Simulation summary

LiAgTa2O6 (R32) was studied in DFT (LDA) (remark: doubtful), where its hole mass (harmonic mean over directions) equals 1.784 m_e.
Within r2SCAN+rVV10, Sn3S2Se4 (Cm) is found to have a hole mass (harmonic mean over directions) of 0.671 m_e.
Within revPBE, a 2D sheet of germanium(II) telluride is found to have a hole mass (harmonic mean over directions) of 0.134 m_e.
Within r2SCAN+D3(BJ), a 2D sheet of monoclinic WMoS2Se2 (Cm) (layer count 1) (remark: doubtful) is found to have a hole mass (harmonic mean over directions) of 0.525 m_e.
Within DFT-PBE, monoclinic Ga4ScAlN6 (Cm) (remark: doubtful) is found to have a hole mass (harmonic mean over directions) of 0.549 m_e.
Within DFT (LDA), Bi3SbO4Br4 (I4mm) is found to have a hole mass (harmonic mean over directions) of 2.857 m_e and an energy of mixing from BiOBr and SbOBr in the P4/nmm structure of -4.066 meV/atom.
Mg3Cd2Be3S8 (Cmm2) was studied in DFT-PBEsol, where its hole mass (harmonic mean over directions) equals 0.599 m_e.
trigonal In2TeSe (P3m1) was studied in r2SCAN+D3(BJ), where its hole mass (harmonic mean over directions) equals 0.169 m_e.
Cs9K3In2As6 (Pm) was studied in DFT-PBE (remark: doubtful), where its hole mass (harmonic mean over directions) equals 1.645 m_e.
Within DFT-PBE, rhombohedral Ga3Al2P3As2 (R3m) is found to have a hole mass (harmonic mean over directions) of 0.228 m_e.
Within revPBE+D3(BJ), monoclinic BaSr3Si4N8 (Cm) is found to have a hole mass (harmonic mean over directions) of 0.848 m_e.
orthorhombic In3AlP4 (Amm2) was studied in SCAN, where its hole mass (harmonic mean over directions) equals 0.235 m_e.